First-principles data

clean Al(111), surface Al atom (bonded to 7 Al, and to O and C of the adsorbate; 0.3 Å above the adsorbate-free surface's top heavy atom) beside reacted CO2 (split into O (on Al) and CO (on Al)), surface coverage 0.91 nm⁻² by PBEsol ΔSCF on r2SCAN+rVV10 geometries (remark: its lab check passed, but had no case like this; other products may be lower) → Al 2p3/2 core-level binding energy relative to EF (calibrated against one experimental peak) 73.33 eV, Al 2p3/2 CLS relative to the substrate component 0.69 eV
amorphous Al2O3 with 7.2 OH groups/nm², surface Al atom (bonded to 4 O; 3.0 Å below the adsorbate-free surface's top heavy atom) beside reacted Zr(NEtMe)4 (turned into C12H33N4Zr (with H from the slab, on O)), surface coverage 0.45 nm⁻² by HSE06 ΔSCF on r2SCAN+rVV10 geometries (remark: its lab check passed, but had no case like this; one small patch, and a learned potential made the glass; the surface is metastable, as it has a lower form; its calibration, in a metal, may not carry over; other products may be lower) → Al 2p3/2 binding energy (referenced to the vacuum level of the adsorbate-free surface, calibrated to one measured line) 79.25 eV
AlN(10-10), with one F on each top Al and one H on each top N, surface Al atom (bonded to F and 3 N, and to N of the adsorbate; 1.2 Å below the adsorbate-free surface's top heavy atom) beside intact adsorbed Hf(NMe2)4, surface coverage 1.08 nm⁻² by HSE06 ΔSCF on r2SCAN+rVV10 geometries (remark: its lab check passed, but had no case like this; its calibration, in a metal, may not carry over) → Al 2p3/2 binding energy (referenced to the vacuum level of the adsorbate-free surface, calibrated to one measured line) 80.84 eV